| crystal | case | theory | remark | result |
|---|---|---|---|---|
| wurtzite Al₀.₇₅Sc₀.₂₅N co-doped with Zn (8.33% of cation sites) and Si (8.33% of cation sites) | no applied stress, one quasirandom Al₂₈Sc₁₂Si₄Zn₄N₄₈ supercell, single-domain homogeneous reversal by way of the h-BN-type structure | PBEsol | not checked against measurements | switching barrier 117.7 meV per formula unit; energy of the reversed state relative to the start, with the dopants left in place 8.0 meV per formula unit; spontaneous polarization (half the charge switched along c) 116.6 μC/cm² |
| amorphous multicomponent oxide with In, Ga and Zn cations in a mole ratio of 1:1:2 | Zn atom (with a share of the trapped electrons; neighbours O at 1.93, 2.05 and 2.25 Å; nearest metal Ga at 2.41 Å; 4.02 Å from the defect) at interstitial H (charge -1; as a hydroxyl; nearest metals Zn at 2.3 Å, Zn at 2.3 Å, Ga at 2.5 Å, Ga at 2.8 Å and In at 3.0 Å) | LAK on r2SCAN geometries | such values missed their lab check; a learned potential made the glass; metals trap two of the electrons, and in HSE06 such forms are almost never as stable as charge +1 | quadrupole coupling C_Q of ⁶⁷Zn 30.5 MHz; field-gradient asymmetry η 0.82 |
| gaseous Ir(O)H⁺ | quartet, cation of: hydridooxoiridium | ωB97X-D3(BJ) | - | Hirshfeld charge on the Ir atom 0.92 e; Hirshfeld charge on the O atom -0.01 e; Hirshfeld charge on the H atom 0.09 e; Hirshfeld spin population on the Ir atom 1.99; Hirshfeld spin population on the O atom 1.00; Hirshfeld spin population on the H atom 0.01 |
| bare NiSi(010), in the setting Pnma, whose b is the shortest axis | reaction Ru(tmm)(CO)3 → Ru(tmm)(CO)2* + CO* (with further changes of bonds; Ru(tmm)(CO)3 = tricarbonyl(trimethylenemethane)ruthenium), 1.13 nm² cell, gas at 10 Pa | transition-state theory on rev-vdW-DF2//r2SCAN+rVV10 | this method missed its lab check on sticking probabilities; a lower, reacted state exists; other bonds change too; the slab has a lower form | log10 of the reverse rate constant in s⁻¹ (250 °C) 7.0 |